First-principles data

Crystal & Space group & Case & Theory & Work function [eV] \\
\hline
europium cobalt arsenide (EuCo2As2) & I4/mmm, no. 139 & (001) face, Eu-terminated, with As beneath & r2SCAN & 2.50 \\
La2Rh2Ga & Cmce & (110) surface, ending in LaRh over LaRh & r2SCAN & 2.81 \\
uranium technetium carbide (UTcC2) & Pnma, no. 62 & (111) face, terminated by C (out of UC), with U, Tc, C, Tc, U (out of UC) and 4 C beneath & r2SCAN & 3.57 \\
intermetallic UCuGa & P63/mmc, no. 194 & (11-20) face, UCuGa-terminated, with UCuGa beneath & r2SCAN & 3.87 \\
barium niobium oxide (Ba2Nb5O9) & P4/mmm, no. 123 & (101) face, terminated by half a layer of NbO, with BaNbO beneath & r2SCAN & 2.47 \\
TaWTe4 & Cm & (401) surface, ending in Te (out of WTe) over Ta (out of TaTe) and Te & r²SCAN+rVV10 & 5.08 \\
HfTiPd2Cu2In2 & P-4m2 & (001) surface, ending in PdCu over HfIn & r2SCAN & 4.41 \\
hafnium cobalt germanide (HfCo6Ge6) & P6/mmm, no. 191 & (10-11) face, terminated by 2 Ge, with 3 Co beneath & r2SCAN & 4.89 \\